{"formula": "alpha-ZnP2O6", "case": "window: 770 1250", "xc": "DFT-HSE06", "wavenumber of the most intense infrared band in the 770–1250 cm⁻¹ region (HSE06) [cm^-1]": 911, "IR intensity I_IR of the strongest band from 770 to 1250 cm⁻¹ at the HSE06 level [km/mol per formula unit]": 1524, "ΣI_IR/V (770–1250 cm⁻¹, HSE06) [km/mol per Å³]": 28.25, "IR intensity ratio I_peak/ΣI (strongest line within 770–1250 cm⁻¹ over all lines in the full spectrum, HSE06) [%]": 23, "HSE06 maximum zone-center phonon frequency without the non-analytical term correction [cm^-1]": 1276}